{"formula": "Pca2₁ ZrO2 with 12.5% Ga on cation sites, compensated by vacancies on 3.12% of O sites", "case": "polar-phase (111) in-plane lattice, ε_∥ = +2%, this phase in its lowest-energy epitaxial orientation, single quasirandom Zr28Ga4O62 supercell", "xc": "r2SCAN+rVV10", "remark": "the best-oriented polar phase is strongly distorted", "Bader charge of Ga (average) [e]": 2.00, "Bader charge of Zr (average) [e]": 2.68, "Bader charge of O (average) [e]": -1.34}
{"formula": "lithium and phosphorus co-doped GaN, hexagonal BN-like polymorph with planarity enforced, 12.5% and 12.5% of cation sites respectively", "case": "zero pressure, one Ga36Li6P6N48 SQS", "xc": "r2SCAN+rVV10", "Bader charge of Ga (average) [e]": 1.69, "Bader charge of P (average) [e]": 3.35, "Bader charge of Li (average) [e]": 0.88, "Bader charge of N (average) [e]": -1.79}
{"formula": "Mg-Ge codoped zincblende GaN with 12.5% and 12.5% of the cations replaced, respectively", "case": "zero pressure, one Ga36Mg6Ge6N48 SQS", "xc": "r2SCAN+rVV10", "Bader charge of Ga (average) [e]": 1.65, "Bader charge of Ge (average) [e]": 2.05, "Bader charge of Mg (average) [e]": 1.69, "Bader charge of N (average) [e]": -1.70}
{"formula": "magnesium and tin co-doped GaN, hexagonal BN-like polymorph with planarity enforced, 12.5% and 12.5% of cation sites respectively", "case": "zero pressure, one Ga36Mg6Sn6N48 SQS", "xc": "r2SCAN+rVV10", "Bader charge of Ga (average) [e]": 1.69, "Bader charge of Sn (average) [e]": 2.14, "Bader charge of Mg (average) [e]": 1.71, "Bader charge of N (average) [e]": -1.75}
{"formula": "zinc and germanium co-doped GaN, hexagonal BN-like polymorph with planarity enforced, 8.33% and 8.33% of cation sites respectively", "case": "zero pressure, one Ga40Zn4Ge4N48 SQS", "xc": "r2SCAN+rVV10", "Bader charge of Ga (average) [e]": 1.70, "Bader charge of Zn (average) [e]": 1.14, "Bader charge of Ge (average) [e]": 2.12, "Bader charge of N (average) [e]": -1.69}
{"formula": "Be-Hf codoped zincblende GaN with 8.33% and 8.33% of the cations replaced, respectively", "case": "zero pressure, one Ga40Be4Hf4N48 SQS", "xc": "r2SCAN+rVV10", "Bader charge of Ga (average) [e]": 1.64, "Bader charge of Hf (average) [e]": 2.31, "Bader charge of Be (average) [e]": 1.73, "Bader charge of N (average) [e]": -1.70}